Calculated properties

Crystal & Case & Method & Remark & Result \\
\hline
SiO$_2$(101) surface in the α-cristobalite phase with a silanol number of 4.9 OH/nm² (single silanols) & etch step (*NH)(*O)2SiF + H2O(g) → (*NH)(*O)SiF(OH) + *OH (H2O breaking the Si-O back bond; NH in place of one of the site's O neighbours), supercell cross-section 1.63 nm² & transition-state theory on rev-vdW-DF2//r2SCAN+rVV10 & r2SCAN+rVV10 missed its lab check on barriers; a higher saddle may lie on the way & base-10 logarithm of the reaction rate in s⁻¹ per unoccupied site, starting from the gaseous reactant at 1 Torr and 25 °C -15.6; base-10 logarithm of the reaction rate in s⁻¹ per unoccupied site, starting from the gaseous reactant at 1 Torr and 250 °C -8.2; base-10 logarithm of the reaction rate in s⁻¹ per unoccupied site, starting from the gaseous reactant at 1 Torr and 600 °C -4.2; log10 k (k in s⁻¹, reaction from the adsorbed state, 25 °C) -15.0; log10 k (k in s⁻¹, reaction from the adsorbed state, 250 °C) -3.6; log10 k (k in s⁻¹, reaction from the adsorbed state, 600 °C) 2.5 \\
clean amorphous InGaZnO$_4$ surface & surface Zn atom (bonded to 3 O, and to N of the adsorbate; 1.5 Å below the adsorbate-free surface's top heavy atom) beside intact adsorbed ZrCp(NMe2)3, coverage 0.86 × 10¹⁴ cm⁻² & r2SCAN+rVV10 & one small patch, and a learned potential made the glass; at best metastable, as a reacted form is lower & min. Zn-O bond distance 1.95 Å; longest Zn–O bond length 2.09 Å; length of the Zn-N bond to the adsorbed species 2.06 Å \\